DFT results

formula	space group	case	method	result
OI-HfO₂	-	(010)-oriented surface, O termination above Hf, O and O	DFT-r2SCAN	change in distance of the outermost O atoms from the slab midplane on relaxation -0.01 Å
K₃Pt₂O₄	Cmcm	(010)-oriented surface, K termination above 2 K	DFT-r2SCAN	change in distance of the outermost K atoms from the slab midplane on relaxation -0.12 Å
KPdPS₄	P4₂/mnm	(112)-oriented surface, S termination above a half layer of P and 2 S	r²SCAN+rVV10	change in distance of the outermost S atoms from the slab midplane on relaxation -0.09 Å
BaCa2MgSi2O8	P-3	(10-10) surface, ending in half a plane of BaMg over O	DFT-r2SCAN	change in distance of the outermost Ba atoms from the slab midplane on relaxation -0.24 Å; change in distance of the outermost Mg atoms from the slab midplane on relaxation -0.50 Å